Calculated properties

Task: estimate the binary-encounter-Bethe (BEB) theory on G0W0 levels//ωB97X-D3(BJ) result for gaseous SiF3O (name: trifluorosiloxy radical) (remark: not checked against measurements).
Answer: total electron-impact ionization cross section at 200 eV 6.23 Å², total electron-impact ionization cross section at 500 eV 4.12 Å² and total electron-impact ionization cross section at 1000 eV 2.63 Å²

Task: estimate the binary-encounter-Bethe (BEB) theory on G0W0 levels//ωB97X-D3(BJ) result for gaseous ClO3 (name: chlorine trioxide) (remark: not checked against measurements).
Answer: total electron-impact ionization cross section at 200 eV 6.02 Å², total electron-impact ionization cross section at 500 eV 3.81 Å² and total electron-impact ionization cross section at 1000 eV 2.38 Å²

Task: estimate the binary-encounter-Bethe (BEB) theory on G0W0 levels//ωB97X-D3(BJ) result for gaseous Si(OH)4 (name: tetrahydroxysilane) (remark: not checked against measurements).
Answer: total electron-impact ionization cross section at 200 eV 8.80 Å², total electron-impact ionization cross section at 500 eV 5.47 Å² and total electron-impact ionization cross section at 1000 eV 3.39 Å²

Q: What does binary-encounter-Bethe (BEB) theory on G0W0 levels//ωB97X-D3(BJ) give for gaseous FCN (name: cyanogen fluoride) (remark: not checked against measurements)?
A: The total electron-impact ionization cross section at 200 eV is 3.68 Å², the total electron-impact ionization cross section at 500 eV is 2.34 Å² and the total electron-impact ionization cross section at 1000 eV is 1.47 Å².

Q: What does binary-encounter-Bethe (BEB) theory on G0W0 levels//ωB97X-D3(BJ) give for gaseous ZnHF (name: fluorohydridozinc) (remark: not checked against measurements)?
A: The total electron-impact ionization cross section at 200 eV is 4.36 Å², the total electron-impact ionization cross section at 500 eV is 3.07 Å² and the total electron-impact ionization cross section at 1000 eV is 2.04 Å².

Task: estimate the binary-encounter-Bethe (BEB) theory on G0W0 levels//ωB97X-D3(BJ) result for gaseous BOF (name: fluorooxoboron) (remark: not checked against measurements).
Answer: total electron-impact ionization cross section at 200 eV 3.63 Å², total electron-impact ionization cross section at 500 eV 2.34 Å² and total electron-impact ionization cross section at 1000 eV 1.48 Å²